1. a-SiO2 (4.1 OH/nm²), reaction MoF6 → MoF5* + F* at a full inhibitor layer of (dimethylamino)trimethylsilane (bound by SiMe3(NMe2) + H* → SiC3H9* + C2H7N; 2.8 per nm²), supercell area of 1.45 nm²: optB88-vdW//r2SCAN+rVV10 (remark: not checked against measurements; from a constrained structure, not a true saddle; includes a rearrangement of the surface; one patch of a glass that a learned potential made; the slab has a lower form) TS energy relative to separated reactants 0.63 eV, activation barrier from the adsorbed state 1.07 eV